RhAl (Pm-3m, no. 221), unsupported (110) film with a thickness of 1.05 nm, made, slab of 5 atomic layers, ordered O adlayer (8 atoms/nm²) on the top surface; r2SCAN meta-GGA; density of states at the Fermi level (per atom of the conductor) 0.351 states/(eV atom)
corundum-type Ga2O3, P_Ga, direction-averaged, q = +2, n_def = 1e20 cm⁻³, carrier-phonon scattering not included; r2SCAN + T-matrix and Boltzmann transport (remark: this method missed its lab check on dopants that give free carriers; the defect's scattering is probably a little low); reduction of the lattice thermal conductivity at 300 K 8.4 %; added thermal resistivity at 300 K 5.6 m K/kW
monoclinic HfO2(010) between TiN(001) electrodes with 3.7 more O per nm², O atom (bonded to 1 Ti at 1.94 Å and 2 Hf at 2.02 to 2.29 Å; 5.2 Å from the defect's centre; 2.0 Å into the monoclinic HfO2(010) from the electrode's outer plane) at an O vacancy (4.3 Å into the monoclinic HfO2(010) from the electrode's outer plane) in a stack; r2SCAN ΔSCF (remark: atoms' shifts narrowly missed their lab check; one small model of the interface; includes a wider rearrangement of the stack; the shift's zero is unsure by a few tenths of an eV); core-level O 1s binding-energy shift (relative to the mean line 3 to 5.5 Å from the metal in the monoclinic HfO2(010) without the defect) -0.57 eV
gaseous AlH(NiPr2)⁻, singlet, anion of: (diisopropylamido)hydridoaluminium; ωB97X-D3(BJ); zero-point energy 5.456 eV
amorphous Si3N4 with 4.3 NH2 and 4.3 NH per nm², reaction N-H* + Mo(NtBu)2(NMe2)2 → N-Mo(NtBu)2(NMe2)* + HNMe2 (Mo(NtBu)2(NMe2)2 = bis(tert-butylimido)bis(dimethylamido)molybdenum) at a full inhibitor layer of acetic acid (bound by AcOH + NH2* → C2H3O2* + NH3; 4.3 per nm²), 1.16 nm² cell, gas at 10 Pa; transition-state theory on r2SCAN+rVV10 (remark: not checked against measurements; an unconfirmed saddle; its edge-sharing tetrahedra may be unusually reactive; one patch of a glass that a learned potential made; the slab has a lower form; with estimated vibrations); log10 of the reverse rate constant in s⁻¹ (250 °C) 11.6; log10 of the reaction probability per collision (250 °C) -21.2
amorphous In-Ga-Zn oxide (In:Ga:Zn = 3:1:1), Zn atom (neighbours O at 1.99, 2.01, 2.02 and 2.05 Å; nearest metal Zn at 3.13 Å; 2.4 Å from the defect) at interstitial H (charge 0; as H on metal; nearest metals In at 1.9 Å, Ga at 2.0 Å, Zn at 2.4 Å, In at 3.5 Å and Zn at 3.6 Å); HSE06 on r2SCAN geometries (remark: a learned potential made the glass; the structure isn't a minimum in HSE06; this form is never the stable one in HSE06); net s spin on the atom (in its PAW sphere) -0.004 electrons; net p spin on the atom (in its PAW sphere) -0.004 electrons; net d spin on the atom (in its PAW sphere) 0.001 electrons
isolated slab with 2 metal-atom layers built from bulk P21/c ZrO2 in the (111) orientation, surface loading of 4 H2O for every 49 Å² of each face; r2SCAN+rVV10 (remark: this method missed its lab check); surface energy (mean of both faces, relative to the crystal and free H2O at 0 K) -0.17 J/m2; energy change from the bare film (per H2O taken up, negative if favorable) -1.306 eV
TiN(100) (clean surface), bis(ethylbenzene)molybdenum adsorbed on a full inhibitor layer of acetylacetone (enol) (bound by Hacac → C5H7O2* + ½ H2; 3.4 per nm²), cell footprint 1.78 nm², gas pressure set to 10 Pa; transition-state theory on rev-vdW-DF2//r2SCAN+rVV10 (remark: not checked against measurements; with estimated vibrations); log10 of the equilibrium fractional coverage by the intact molecule, ignoring reactions (250 °C) -9.7
surface decomposition of CH3C(CH2)NCH* to CH2C(CH2)NCH* + H* on the Si termination of CoSi2(111); harmonic transition-state theory on optB88-vdW//rev-vdW-DF2 (remark: the same calculation in rev-vdW-DF2 missed its lab check on barriers); log10 of the forward rate constant in s⁻¹ (200 °C) 2.1; log10 of the forward rate constant in s⁻¹ (300 °C) 3.8; log10 of the forward rate constant in s⁻¹ (400 °C) 5.0; log10 of the backward rate constant in s⁻¹ (300 °C, per site at unit coverages) 5.6
gaseous InMe2(SH), name: dimethyl(sulfanyl)indium; ωB97X-D3(BJ); In-C distance (center to ligand) 2.139 Å; In-S distance 2.392 Å; C-In-C angle 132 degrees; smallest C-In-S angle 113 degrees; largest C-In-S angle 115 degrees
MgPd5P (P4/mmm, no. 123); r2SCAN + Boltzmann transport (remark: this method missed its lab check); phonon-limited resistivity at 373 K (along a) 16.3 μΩ cm; phonon-limited resistivity at 373 K (along c) 11.1 μΩ cm; phonon-limited resistivity at 373 K (averaged over directions) 14.1 μΩ cm
initially clean Al(110) after adsorption of 17.8 O atoms per nm², removal of one surface atom as Al(g), A = 0.90 nm² per surface cell; rev-vdW-DF2//r2SCAN+rVV10 (remark: not checked against measurements; a rebuilt layer, which a real surface needn't reach; an upper bound); removal energy (at the easiest site found, with any ligands taken from the surface) 3.63 eV